First-principles data

PBEsol run on spinel Co3S4 finished: electronic density of states near the Fermi level (within about 0.4 eV) = 0.628 states/eV per atom
PBE run on CoCuGe2 (100) surface (Pmn2_1), t_film = 3.5 Å finished: electronic density of states near the Fermi level (within about 0.4 eV) = 0.882 states/eV per atom
vdW-DF-cx run on ordered Ge1.5Si1.5C (P3m1), substitutional antimony impurity at the germanium site (Sb_{Ge}) (next to 1 Ge and 3 Si), on 1 of 12 sublattice sites finished: electronic density of states near the Fermi level (within about 0.4 eV) = 0.184 states/eV per atom
PBE run on Ru9Hg3B2C (P-3m1) finished: electronic density of states near the Fermi level (within about 0.4 eV) = 1.092 states/eV per atom, near-EF spin polarization = -17.07 %, largest atomic spin magnetic moment = 0.546 Bohr magnetons, E_mix (ref. Ru3HgC and Ru3HgB, both Pm-3m) = 1.131 meV/atom
LDA run on TiHfCN (R3m), substitutional sulfur impurity at the carbon site (S_{C}), on 1 of 7 sublattice sites finished: electronic density of states near the Fermi level (within about 0.4 eV) = 0.302 states/eV per atom
LDA run on ZrTiSi2 (P21/m), Ta substituting for Zr, 25% Ta finished: electronic density of states near the Fermi level (within about 0.4 eV) = 0.376 states/eV per atom
PBE run on AgCd (Pm-3m), neutral Ag-on-Cd antisite, 32-atom cell finished: electronic density of states near the Fermi level (within about 0.4 eV) = 0.246 states/eV per atom
PBEsol run on AgAl (Pm), substitutional gallium impurity at the aluminum site (Ga_{Al}) (site 2 of 4), on 1 of 16 sublattice sites finished: electronic density of states near the Fermi level (within about 0.4 eV) = 0.306 states/eV per atom